r²SCAN+U+rVV10 run on TlNiCl₃ (P6₃/mmc, hexagonal) finished: magnetic moment = 0.00 μB per atom
r²SCAN+rVV10 run on BaMnS3 (P63/mmc) finished: magnetic moment = 0.00 μB per atom
r²SCAN run on Be₄MoO₃N₂ (P3m1, trigonal) finished: magnetic moment = 0.00 μB per atom
r²SCAN run on Bi₂CoMnO₆ (R3, rhombohedral) finished: magnetic moment = 0.00 μB per atom
r²SCAN run on Mn₇Rh₃ (Cmmm, orthorhombic) finished: magnetic moment = 0.00 μB per atom
r²SCAN run on Sr4PS2Cl (I4/mmm) finished: magnetic moment = 0.00 μB per atom
r²SCAN run on MgNi₂Be (P4/mmm, tetragonal) finished: magnetic moment = 0.00 μB per atom
PBEsol run on Lu₂CTe (R3̄m, rhombohedral) finished: magnetic moment = 0.00 μB per atom
r²SCAN+rVV10 run on Ba₃CeSe₇ (Imm2, orthorhombic) finished: magnetic moment = 0.00 μB per atom
r²SCAN run on Hf₂Ru₃Si (P6₃/mmc, hexagonal) finished: magnetic moment = 0.00 μB per atom
r²SCAN run on Mg2CrPt3 (P4/mmm) finished: magnetic moment = 0.00 μB per atom
r²SCAN run on KFeNiAs₂ (I4̄m2, tetragonal) finished: magnetic moment = 0.00 μB per atom
r²SCAN run on Mg(BF4)I (C2/c) finished: magnetic moment = 0.00 μB per atom
r²SCAN run on Ni5SnGeSi3 (Cmc21) finished: magnetic moment = 0.00 μB per atom
PBE run on ordered Zr₀.₅Ti₀.₅Cu (P3m1, trigonal) finished: magnetic moment = 0.04 μB per atom
r²SCAN run on U3BC3 (P4/mmm) finished: magnetic moment = 0.00 μB per atom